With rev-vdW-DF2, we obtain for subsurface interstitial H under the Al-terminated Al3Ti(110) surface (1.4 H atoms/nm², most stable site 2.15 to 5 Å deep) a vibrational frequency of H in the fixed host (lowest of three modes) of 510 cm⁻¹, a vibrational frequency of H in the fixed host (middle of three modes) of 666 cm⁻¹ and a vibrational frequency of H in the fixed host (highest of three modes) of 1477 cm⁻¹.

With rev-vdW-DF2, we obtain for the saddle-point configuration for an inward H hop at the Si-terminated ZrSi₂(021) surface (axes c < a < b, the most weakly bound atom of an adsorbed layer of 9.8 H atoms/nm² (6 per cell), with the others left on the surface, between its most stable site on the surface and that up to 2.58 Å deep) a vibrational frequency of H in the fixed host (lower of two modes across the path) of 826 cm⁻¹ and a vibrational frequency of H in the fixed host (higher of two modes across the path) of 1355 cm⁻¹.